DFT results

1. HfTi₃O₈ (space group C222, no. 21): DFT-PBE a-axis length 5.441 Å, lattice parameter b 9.978 Å, unit cell dimension c 5.446 Å, calculated density 5.055 g cm⁻³, mean nearest-neighbor separation 1.955 Å, average distance d_avg from Ti to the 6 nearest atoms 1.978 Å
2. Cu₂STe (space group P4mm, no. 99), sheet, number of layers: 1: PBE+D3(BJ) energy of cleavage 0.82 J/m^2
3. Pt₅InP (space group P4/mmm, no. 123), zinc substitutional on indium (ZnIn), 1 in every 4 substituted: PET-OMat-S (machine-learned potential) substitution energy 0.14 eV
4. TlGaTeS (space group R3m, no. 160), sheet, 2-layer-thick film: PBE+D3(BJ) DOS at EF 0.239 states/eV per atom